Simulation summary

We ran r2SCAN on YAgTeSe (Cmm2) and found that its E_f is -1.26 eV per atom.
We ran r2SCAN on Cr3Co6In2Ga (Immm, No. 71) and found that its E_f is 0.13 eV per atom.
We ran SOGGA on Ca4Sn6AlZn (P1, No. 1) (remark: doubtful: it includes the strain energy of another functional's geometry) and found that its E_f is -0.48 eV per atom.
We ran OFR2 on TiTaN2 (Pmmn, No. 59) (remark: doubtful: it includes the strain energy of another functional's geometry) and found that its E_f is -1.60 eV per atom.